Compound & Space group & System & Method & Calculated smallest direct gap [eV] \\
\hline
PbGeTi2O6 & I4mm & - & PBE & 2.567 \\
monoclinic GeSi$_{7}$ & Cm & in the SnSi$_{7}$ lattice & AM05 & 0.579 \\
tetragonal In$_{2}$GaAlP$_{4}$ & P$\bar{4}$m2 & - & HSE06@PBE & 2.054 \\
CsAlH4 & Pnma & - & PBE & 5.055 \\
tetragonal Al$_{2}$AsSb & P$\bar{4}$m2 & - & GW (G₀W₀@PBE) & 1.123 \\
trigonal In$_{3}$GaSe$_{4}$ & P3m1 & uniaxial strain ∥ [11$\bar{2}$0]: +2% & PBE+D3 & 0.219 \\
InGa2AlS6 & Cm & - & LDA & 1.283 \\
hexagonal ScAlN$_{2}$ & P$\bar{6}$m2 & [1$\bar{1}$00]–[0001] shear strain: +1.5% & LDA & 1.924 \\
tetragonal Li$_{2}$Ca$_{2}$AsSb & P4mm & - & PBEsol & 1.116 \\
PbAl2SnO6 & R3 & - & PBE & 2.201 \\
SnS & - & isolated sheet, biaxial strain ε$_{∥}$ = -1.5% & HSE06@PBE & 1.827 \\
tetragonal Ag$_{2}$La$_{2}$Si$_{3}$O$_{10}$ & I4/mmm & in the Na$_{2}$La$_{2}$Si$_{3}$O$_{10}$ lattice & PBE0 & 4.305 \\